Simulation summary

With PBEsol+SOC, we obtain for monoclinic La2Co2RhNi (C2/m, #12) a net magnetization of 0.2 μB/atom.

Calculations on tetragonal Sc4HfTiIn6 (I4/mmm, #139) ((001) biaxial strain, ε = +1.5%) with DFT-r2SCAN (remark: doubtful: two programs disagree under PBEsol) yield a net magnetization of 0.3 μB/atom.